Simulation summary

Fe2CrO4 (space group P4_122, No. 91) was studied in r²SCAN+U (remark: the magnetic order is undecided), where its magnetic energy difference ΔE = E_other − EFM (lowest-energy other order) equals -76 meV per magnetic atom. Within r2SCAN, Sr8NiFe6RhO24 (space group Pm-3m) is found to have a magnetic energy difference ΔE = E_other − EFM (lowest-energy other order) of 19 meV per magnetic atom. Within r²SCAN+U+rVV10, Cu5O5N (space group P-1, No. 2) is found to have a magnetic energy difference ΔE = E_other − EFM (lowest-energy other order) of -50 meV per magnetic atom. Within r2SCAN, Ag5Nb8O24 (space group P222, No. 16) (remark: the magnetic order is undecided) is found to have a magnetic energy difference ΔE = E_other − EFM (lowest-energy other order) of 4 meV per magnetic atom. Sr3Ru3O13 (space group P-1, No. 2) was studied in r2SCAN (remark: the magnetic order is undecided), where its magnetic energy difference ΔE = E_other − EFM (lowest-energy other order) equals -9 meV per magnetic atom. Within r2SCAN, BaCaZn (space group P4/nmm, No. 129) (remark: the magnetic order is undecided) is found to have a magnetic energy difference ΔE = E_other − EFM (lowest-energy other order) of 2 meV per magnetic atom. Ti3VO6 (space group R-3, No. 148) was studied in r2SCAN, where its magnetic energy difference ΔE = E_other − EFM (lowest-energy other order) equals 27 meV per magnetic atom. Within r2SCAN, Nb4O5 (space group P4_2/nmc, No. 137) is found to have a magnetic energy difference ΔE = E_other − EFM (lowest-energy other order) of -13 meV per magnetic atom. YSc2PbN (space group P4/mmm, No. 123) was studied in r2SCAN (remark: the magnetic order is undecided), where its magnetic energy difference ΔE = E_other − EFM (lowest-energy other order) equals 1 meV per magnetic atom. Sm2MnScO6 (space group P-1, No. 2) was studied in r²SCAN+U (remark: 4f moments left out), where its magnetic energy difference ΔE = E_other − EFM (lowest-energy other order) equals -2 meV per magnetic atom. Mn3Si (space group P42/n) was studied in r2SCAN, where its magnetic energy difference ΔE = E_other − EFM (lowest-energy other order) equals -66 meV per magnetic atom. Cu3Mn2Ta2O12 (space group Pn-3, No. 201) was studied in r²SCAN+U, where its magnetic energy difference ΔE = E_other − EFM (lowest-energy other order) equals -69 meV per magnetic atom. CuCrO4 (space group P-1, No. 2) was studied in r²SCAN+U+rVV10, where its magnetic energy difference ΔE = E_other − EFM (lowest-energy other order) equals -18 meV per magnetic atom. Within r2SCAN, Ni6PtSb (space group Fm-3m, No. 225) is found to have a magnetic energy difference ΔE = E_other − EFM (lowest-energy other order) of 20 meV per magnetic atom. LiMoO2 (space group Pmmn) was studied in r²SCAN+U, where its magnetic energy difference ΔE = E_other − EFM (lowest-energy other order) equals -161 meV per magnetic atom. CdCoS2 (space group Pna2_1, No. 33) was studied in r²SCAN+rVV10, where its magnetic energy difference ΔE = E_other − EFM (lowest-energy other order) equals -111 meV per magnetic atom. Zn8FeGa3O9N3 (space group P1, No. 1) was studied in r2SCAN (remark: the magnetic order is undecided), where its magnetic energy difference ΔE = E_other − EFM (lowest-energy other order) equals -1 meV per magnetic atom. Within r2SCAN, GdMg11FeSi11O36 (space group Pm) (remark: the magnetic order is undecided) is found to have a magnetic energy difference ΔE = E_other − EFM (lowest-energy other order) of 0.0 meV per magnetic atom. KCa2La2BiFe2TiO12 (space group P-1, No. 2) was studied in r2SCAN (remark: the magnetic order is undecided), where its magnetic energy difference ΔE = E_other − EFM (lowest-energy other order) equals -163 meV per magnetic atom. Within r2SCAN, Zr2FeAl3 (space group P6_3/mmc, No. 194) is found to have a magnetic energy difference ΔE = E_other − EFM (lowest-energy other order) of -115 meV per magnetic atom. BiFeO4 (space group P2/c, No. 13) was studied in r²SCAN+U, where its magnetic energy difference ΔE = E_other − EFM (lowest-energy other order) equals -64 meV per magnetic atom. Within r2SCAN, Ga4Ti7O16 (space group R-3m) (remark: the magnetic order is undecided) is found to have a magnetic energy difference ΔE = E_other − EFM (lowest-energy other order) of -14 meV per magnetic atom. Fe7Ni16B6 (space group F-43m, No. 216) was studied in r2SCAN, where its magnetic energy difference ΔE = E_other − EFM (lowest-energy other order) equals 42 meV per magnetic atom. SrMnSiO5 (space group P-1) was studied in r2SCAN, where its magnetic energy difference ΔE = E_other − EFM (lowest-energy other order) equals -35 meV per magnetic atom.